| Compound | Space group | Case | Method | Remark | Theoretical smallest direct gap [eV] |
|---|---|---|---|---|---|
| CdBe₂Se₃ | Fdd2 | - | HLE17 | - | 3.183 |
| Ga₃In₃SeTe₅ | Cm | sheet, layer count 1 | HSE06+D3 | - | 2.083 |
| (010) Hg₂MgSeTe₂ surface | Cm | 9.0-Å-thick slab | DFT-HSE06 | - | 1.897 |
| (101̄0) AgBr₃ surface | R3̄m | 12.1-Å-thick slab | DFT-PBEsol | doubtful: the gap is so narrow that the bands may be crossed or inverted | 0.022 |
| ordered WSe₀.₅Te₁.₅ | Cm | sheet, 4 layers thick | HSEsol | - | 0.789 |
| (001) PaCs₂F₇ surface | C2/c | 13.9-Å-thick slab | DFT-HSE06 | doubtful: this method may have relaxed the cell to another structure than the given one | 6.644 |
| (001) HgTl₂Br₄ surface | C2/m | 14.8-Å-thick slab | DFT-HSE06 | - | 3.180 |
| (101) Be₂BaN₂ surface | I4/mcm | 9.3-Å-thick slab | PBEsol+D3 | - | 1.653 |
| (112̄0) CuNaBrI surface | P3m1 | 4.3-Å-thick slab | DFT-HSE06 | - | 3.755 |
| (010) TlMgCsTe₂ surface | C2/m | 9.4-Å-thick slab | HSEsol | - | 2.485 |
| (110) ordered MgS₀.₅Te₀.₅ surface | I4̄2d | 4.3-Å-thick slab | DFT-HSE06 | - | 4.118 |
| Pb₂CaO₂Cl₂ | C2/m | sheet, 2 layers thick | DFT-HSE06 | - | 3.750 |
| AsP₃ | Cm | sheet, 2 layers thick | DFT (LDA) | - | 0.931 |
| (010) ZnBeS₂ surface | Pmn2₁ | 21.7-Å-thick slab | DFT (LDA) | - | 2.908 |
| (110) delta-AlLiO₂ surface | - | 9.6-Å-thick slab | DFT-r2SCAN | - | 4.403 |
| (001) CdAs₂ surface | P4₁2₁2 | 15.5-Å-thick slab | DFT-HSE06 | - | 1.899 |
| (100) Li₃ClI₂ surface | Imm2 | 4.3-Å-thick slab | DFT-HSE06 | - | 5.878 |
| ordered In₀.₅Ga₀.₅As | - | (110) film, ~8 Å thick | HISS+SOC | - | 1.976 |
| (100) MgRb₂HF₃ surface | Immm | 10.1-Å-thick slab | HISS+SOC | - | 5.103 |
| CaNb2O6 | C2/m | (010) surface, 5.7 Å film | DFT-HSE06 | - | 5.082 |
| Cs2PbCl2At2 | I4/mmm | (100) surface, 5.7 Å film | DFT-HSE06 | - | 3.683 |
| (100) AgLiSO₄ surface | I4̄ | 5.1-Å-thick slab | DFT-r2SCAN | - | 3.409 |
| CdMg₅S₆ | - | (010) film, ≈11-Å-thick layer, film plane {110} in the underlying cubic frame, outermost S exchanged for Se | DFT-r2SCAN | - | 1.510 |
| clinopyroxene CaZnGe2O6 | C2/c | (001) surface, 5.2 Å film | HISS | - | 4.994 |
| (112̄0) ZnCdBeTe₃ surface | P3m1 | 6.4-Å-thick slab | DFT-r2SCAN | - | 2.197 |
| (100) Mg₂BaAs₂ surface | I4/mmm | 8.6-Å-thick slab | DFT-HSE06 | - | 1.030 |
| (101̄0) AlGa₂Sb₃ surface | P6₃mc | 11.2-Å-thick slab | HISS+SOC | - | 1.135 |
| (100) AuLiS₂ surface | C2/m | 6.7-Å-thick slab | DFT-r2SCAN | - | 1.401 |
| Pb₃Mg₂S₄Se | R3̄m | - | LAK | - | 1.869 |
| (110) La₂MgO₄ surface | Cmce | 7.5-Å-thick slab | DFT (LDA) | - | 3.195 |
| (110) RbCl₂F surface | P4/mmm | 16.8-Å-thick slab | DFT-HSE06 | - | 4.236 |
| (010) SnPb₄S₄Se surface | Imm2 | 8.9-Å-thick slab | DFT-r2SCAN | - | 0.943 |